Calculated properties

When the product complex of the gas-phase ligand exchange GaF3 + Al(C2H5)3 → Ga(C2H5)F2 + Al(C2H5)2F (singlet) is calculated with r2SCAN-D4//ωB97X-D3(BJ) (remark: not checked against measurements), the enthalpy at 298 K relative to the separated reactants is -331.8 kJ/mol.
We ran PBE0-D3(BJ)//ωB97X-D3(BJ) on the product complex of the gas-phase protolysis Ti(N(CH3)2)4 + NH3 → Ti(N(CH3)2)3(NH2) + HN(CH3)2 (singlet) (remark: not checked against measurements) and found that its enthalpy at 298 K relative to the separated reactants is -19.0 kJ/mol.
When the gas-phase MoOCl3···SiH2I2 adduct formed prior to ligand exchange to MoOCl2I and SiH2ClI (doublet spin state) is calculated with r2SCAN-D4//ωB97X-D3(BJ) (remark: not checked against measurements), the enthalpy at 298 K relative to the separated reactants is -26.9 kJ/mol.
When the reactant complex of the gas-phase protolysis MoCl4 + CH3OH → Mo(CH3O)Cl3 + HCl (triplet) is calculated with PW6B95-D3(BJ)//ωB97X-D3(BJ) (remark: not checked against measurements), the enthalpy at 298 K relative to the separated reactants is -70.2 kJ/mol.
We ran ωB97M-V//ωB97X-D3(BJ) on the product complex of the gas-phase silylation Al(CH3CH(CH3)O)(CH3)2 + Si2H6 → Al(SiH3)(CH3)2 + SiH3OCH(CH3)2 (singlet) (remark: not checked against measurements) and found that its enthalpy at 298 K relative to the separated reactants is -32.9 kJ/mol.
We ran ωB97M-V//ωB97X-D3(BJ) on the reactant complex of the gas-phase reaction Ru(EtCp)(dmpd) + C6H5OH → Ru(OC6H5)(EtCp) + Hdmpd (singlet; second reactant: a molecular model of a phenolic hydroxyl; surface modeled: an oxidised carbon mask, or a resist; Hdmpd: 2,4-dimethyl-1,3-pentadiene, dmpd: 2,4-dimethylpentadienyl) (remark: not checked against measurements) and found that its enthalpy at 298 K relative to the separated reactants is -40.3 kJ/mol.
We ran PW6B95-D3(BJ)//ωB97X-D3(BJ) (ωB97X-V for some structures) on the product adduct in the gas-phase ligand-exchange reaction of RuF5 with AlH3 to give RuHF4 and AlH2F (total spin 3/2) (remark: not checked against measurements; a structure keeps a stray imaginary mode) and found that its enthalpy at 298 K relative to the separated reactants is -444.9 kJ/mol.
We ran PBE0-D3(BJ)//ωB97X-D3(BJ) on the initial complex formed by RhCl(CO)2 and Si2H6 en route to Rh(SiH3)(CO)2 and SiH3Cl via gas-phase silylation (singlet spin state) (remark: not checked against measurements) and found that its enthalpy at 298 K relative to the separated reactants is -92.3 kJ/mol.
When the gas-phase TaBr5···AlH(CH3)2 adduct formed prior to ligand exchange to TaHBr4 and Al(CH3)2Br (singlet spin state) is calculated with PW6B95-D3(BJ)//ωB97X-D3(BJ) (remark: not checked against measurements), the enthalpy at 298 K relative to the separated reactants is -78.0 kJ/mol.
When an intermediate complex in the ligand exchange AlCl3 + AlI3 → AlCl2I + AlClI2 in the gas phase (singlet, with both the reactant and the product bonds) is calculated with PBE0-D3(BJ)//ωB97X-D3(BJ) (remark: not checked against measurements), the enthalpy at 298 K relative to the separated reactants is -120.6 kJ/mol.
When the reactant complex of the gas-phase reaction MoH2Cp2 + Si(OSiH3)3 → MoHCp2 + SiH(OSiH3)3 (doublet; second reactant: a molecular model of an E′ centre, which is a threefold Si with an unpaired electron; surface modeled: silica) is calculated with ωB97M-V//ωB97X-D3(BJ) (remark: not checked against measurements), the enthalpy at 298 K relative to the separated reactants is -164.9 kJ/mol.
We ran r2SCAN-D4//ωB97X-D3(BJ) on the reactant complex of the gas-phase ligand exchange Cu(Me-amd) + SiH2Cl2 → CuCl + SiH2ClN(C(CH3)(NCH3))(CH3) (singlet; Me-amd: N,N'-dimethylacetamidinate) (remark: not checked against measurements) and found that its enthalpy at 298 K relative to the separated reactants is -129.7 kJ/mol.
When the reactant-side complex (gas-phase oxidative addition, MoCl4 + H2O → MoH(OH)Cl4) (multiplicity = 3) is calculated with ωB97M-V//ωB97X-D3(BJ) (remark: not checked against measurements), the enthalpy at 298 K relative to the separated reactants is -64.9 kJ/mol.
We ran r2SCAN-D4//ωB97X-D3(BJ) on an intermediate of the gas-phase ligand exchange AlCl3 + Al(N(CH3)2)3 → Al(N(CH3)2)Cl2 + Al(N(CH3)2)2Cl (singlet, with both the reactant and the product bonds) (remark: not checked against measurements) and found that its enthalpy at 298 K relative to the separated reactants is -204.1 kJ/mol.
When the reactant-side complex (gas-phase oxidative addition, Pt(CH3)2(CO) + Si2H6 → Pt(SiH3)2(CH3)2(CO)) (singlet spin state) is calculated with PBE0-D3(BJ)//ωB97X-D3(BJ) (remark: not checked against measurements), the enthalpy at 298 K relative to the separated reactants is -100.0 kJ/mol.
We ran PW6B95-D3(BJ)//ωB97X-D3(BJ) on the product complex of the gas-phase ligand exchange TiCpCl3 + Al(CH3)3 → Ti(CH3)CpCl2 + Al(CH3)2Cl (singlet spin state) (remark: not checked against measurements) and found that its enthalpy at 298 K relative to the separated reactants is -77.6 kJ/mol.